DFT results

Crystal & Theory & Remark & per-atom energy of added monolayer 3 with the unstrained bulk metal as zero [eV] \\
\hline
coherently strained V film on bare cubic TaN(100) & RPBE & the same calculation in r2SCAN+rVV10 missed its lab check on wetting; includes a change of the substrate itself; a soft, vacancy-free slab, unlike the real crystal & -0.14 \\